Within r²SCAN, the lithium chromium fluoride LiCrF<sub>4</sub> (space group Cmmm, no. 65) is found to have a formation enthalpy of -3.13 eV atom⁻¹.
Re<sub>3</sub>Nb<sub>3</sub>Si<sub>2</sub>B (space group P-6, no. 174) was studied in r²SCAN, where its formation enthalpy equals -0.55 eV atom⁻¹.
Within r²SCAN, cubic Laves phase Al<sub>2</sub>La is found to have a formation enthalpy of -0.54 eV atom⁻¹. When it is measured, the formation enthalpy is -150.7 kJ/mol.
the Ag-Ga compound AgGa (space group Pnma, no. 62) was studied in r²SCAN, where its formation enthalpy equals 0.02 eV atom⁻¹.
Within r²SCAN+D4, AsPS<sub>3</sub> (space group C2, no. 5) is found to have a formation enthalpy of -0.17 eV atom⁻¹.
NaBe2F5 (space group C2) was studied in r²SCAN+rVV10, where its formation enthalpy equals -3.38 eV atom⁻¹.
Within r²SCAN, the Na-Ho-Ga compound NaHoGa<sub>4</sub> (space group P-6m2, no. 187) is found to have a formation enthalpy of -0.49 eV atom⁻¹.
the lithium iron indium oxide Li<sub>2</sub>FeInO<sub>4</sub> (space group Pmm2, no. 25) was studied in r²SCAN, where its formation enthalpy equals -1.87 eV atom⁻¹.
Within r²SCAN, Ho<sub>2</sub>O<sub>2</sub>CN<sub>2</sub> (space group P-3m1, no. 164) is found to have a formation enthalpy of -2.43 eV atom⁻¹.
SrSbSeIF (space group P4/nmm, no. 129) was studied in r²SCAN+rVV10, where its formation enthalpy equals -1.86 eV atom⁻¹.
V2MoO8 (space group Pmmn) was studied in r²SCAN, where its formation enthalpy equals -2.31 eV atom⁻¹.
HgCuSi<sub>3</sub>As<sub>5</sub> (space group P1, no. 1) was studied in r²SCAN, where its formation enthalpy equals -0.07 eV atom⁻¹.
Within HSE, ZnCdSeS (space group Pmm2, no. 25) is found to have a formation enthalpy of -0.82 eV atom⁻¹.
Within r²SCAN, the Na-Li-Hg compound Na<sub>6</sub>Li<sub>2</sub>Hg (space group P4mm, no. 99) is found to have a formation enthalpy of -0.08 eV atom⁻¹.
Within r²SCAN+rVV10, Sb3AsO6 (space group R-3m) is found to have a formation enthalpy of -1.41 eV atom⁻¹.
Na<sub>3</sub>SbTe<sub>4</sub> (space group I-43m, no. 217) was studied in r²SCAN+rVV10, where its formation enthalpy equals -0.63 eV atom⁻¹.
BaLa2SiN4 (space group I-42d) was studied in r²SCAN, where its formation enthalpy equals -1.27 eV atom⁻¹.
Within r²SCAN, the Ni-Ga compound Ni<sub>3</sub>Ga<sub>7</sub> (space group Im-3m, no. 229) is found to have a formation enthalpy of -0.31 eV atom⁻¹.
Within r²SCAN, NaSbF<sub>4</sub> (space group P2/c, no. 13) is found to have a formation enthalpy of -2.63 eV atom⁻¹.
Within r²SCAN, CuIn2 (space group Cmce) is found to have a formation enthalpy of -0.06 eV atom⁻¹.
Bi<sub>2</sub>LaTe<sub>2</sub>I<sub>5</sub> (space group P2<sub>1</sub>/m, no. 11) was studied in HSE06+D3, where its formation enthalpy equals -0.89 eV atom⁻¹.
Within r²SCAN, CdHTeF (space group P6<sub>3</sub>, no. 173) is found to have a formation enthalpy of -1.06 eV atom⁻¹.
IrTeI (space group P2<sub>1</sub>/m, no. 11) was studied in r²SCAN+rVV10, where its formation enthalpy equals -0.21 eV atom⁻¹.
Within HSE, AlInTeO<sub>6</sub> (space group P312, no. 149) is found to have a formation enthalpy of -1.61 eV atom⁻¹.
Within r²SCAN, NbAlPbBaO<sub>6</sub> (space group F-43m, no. 216) is found to have a formation enthalpy of -2.79 eV atom⁻¹.
Within GGA-PBE, the Ti-Ta compound TiTa<sub>2</sub> (space group P-3m1, no. 164) is found to have a formation enthalpy of 0.04 eV atom⁻¹.
Within r²SCAN+rVV10, the holmium tin sulfide Ho<sub>4</sub>Sn<sub>3</sub>S<sub>12</sub> (space group R3c, no. 161) is found to have a formation enthalpy of -1.44 eV atom⁻¹.
cubic perovskite MgCsF<sub>3</sub> was studied in HSE, where its formation enthalpy equals -3.28 eV atom⁻¹.
Within r²SCAN, the manganese molybdenum nitride MnMoN<sub>2</sub> (space group Pbcm, no. 57) is found to have a formation enthalpy of -0.64 eV atom⁻¹.
Cu<sub>2</sub>CsICl<sub>2</sub> (space group P2<sub>1</sub>/m, no. 11) was studied in r²SCAN+rVV10, where its formation enthalpy equals -1.08 eV atom⁻¹.
Within r²SCAN+rVV10, rock salt SnSe is found to have a formation enthalpy of -0.44 eV atom⁻¹. Experiment gives SnSe (Pnma) a formation enthalpy of -92 kJ/mol (298 K).
the potassium sodium niobium oxide KNaNb<sub>2</sub>O<sub>6</sub> (space group Pmc2<sub>1</sub>, no. 26) was studied in r²SCAN, where its formation enthalpy equals -2.75 eV atom⁻¹.